Simulation summary

[PW91] dicalcium cuprate (Immm, #71): density of states within about 0.2 eV of the Fermi energy = 0.120 states/eV per atom
[r²SCAN] palladium (Fm-3m, #225), (110)-plane biaxial strain: -1%: density of states within about 0.2 eV of the Fermi energy = 2.040 states/eV per atom, ⟨v_F⟩ = 2.930 10⁵ m/s, total energy per atom referenced to zero strain = 1.896 meV/atom, average in-plane stress (σ_xx + σ_yy)/2 (tensile > 0) = -2.031 GPa
[PBE] FeB-type hafnium monosilicide (Pnma, #62): density of states within about 0.2 eV of the Fermi energy = 0.222 states/eV per atom
[PBEsol] Cu1 Sn3 (C2/m, #12), external pressure of 2 GPa: density of states within about 0.2 eV of the Fermi energy = 0.443 states/eV per atom
[PW91] Co1 Cu1 (Cmmm, #65): density of states within about 0.2 eV of the Fermi energy = 0.901 states/eV per atom, DOS spin polarization near E_F = -64.27 %, largest local magnetic moment (spin contribution) = 1.640 Bohr magnetons
[optB88-vdW] niobium (Im-3m, #229), (001)-plane biaxial strain: +2%: density of states within about 0.2 eV of the Fermi energy = 1.555 states/eV per atom, ⟨v_F⟩ = 5.367 10⁵ m/s, average in-plane stress (σ_xx + σ_yy)/2 (tensile > 0) = 3.828 GPa
[MS2] Mo1 Ta1 W1 (Amm2, #38): density of states within about 0.2 eV of the Fermi energy = 0.466 states/eV per atom
[PBEsol] C2 Sc1 Tl1 Zn1 (P-4m2, #115), same cell size and shape as ScZnInC2 (remark: doubtful): density of states within about 0.2 eV of the Fermi energy = 0.112 states/eV per atom
[PBEsol] Co1 Ta1 (P-6m2, #187) (remark: doubtful): density of states within about 0.2 eV of the Fermi energy = 1.373 states/eV per atom
[PBE] CeRhHg2In3 (P-4m2): density of states within about 0.2 eV of the Fermi energy = 1.216 states/eV per atom, DOS spin polarization near E_F = 54.78 %, largest local magnetic moment (spin contribution) = 0.539 Bohr magnetons
[PBEsol] CSi7 (Pm), -3% uniaxial strain along [100]: density of states within about 0.2 eV of the Fermi energy = 0.090 states/eV per atom
[PW91] Bi1 Fe1 K1 La1 O6 (F-43m, #216), same cell size and shape as KLaFeNbO6: density of states within about 0.2 eV of the Fermi energy = 0.562 states/eV per atom, DOS spin polarization near E_F = -86.44 %
[PBE] titanium (P6/mmm, #191), external pressure of 2 GPa: density of states within about 0.2 eV of the Fermi energy = 0.966 states/eV per atom, ⟨v_F⟩ = 2.258 10⁵ m/s
[PBEsol] CuTi (Cmcm), on the lattice of CuZr: density of states within about 0.2 eV of the Fermi energy = 1.634 states/eV per atom
[PBE] Ni1 Ru3 Y2 (R-3m, #166), (11-20)-plane biaxial strain: +3%: density of states within about 0.2 eV of the Fermi energy = 0.803 states/eV per atom
[PBEsol] Si2 Sn2 Sr1 Ta1 (Amm2, #38): density of states within about 0.2 eV of the Fermi energy = 0.527 states/eV per atom